Simulation summary

| compound | space group | theory | result |
|---|---|---|---|
| Fe$_2$Ir$_9$Rh | P4/mmm, tetragonal | DFT (r2SCAN) | density of states within about 0.4 eV of the Fermi energy 0.925 states/eV per atom; spin polarisation of the electronic states near the Fermi level 11.65 %; maximum local spin moment 3.171 μB |
| Y$_5$ScRh$_3$Pd$_3$ | Imm2, orthorhombic | DFT (r2SCAN) | density of states within about 0.4 eV of the Fermi energy 0.511 states/eV per atom; Voigt–Reuss–Hill shear modulus 35.71 GPa; isotropic Young's modulus in the Voigt–Reuss–Hill (VRH) scheme 96.56 GPa; mixing energy relative to Sc$_2$RhPd and Y$_2$RhPd in the Fm$\bar{3}$m structure 14.39 meV/atom; ν$_H$ 0.352; speed of sound (longitudinal, polycrystalline) 4.506 km/s |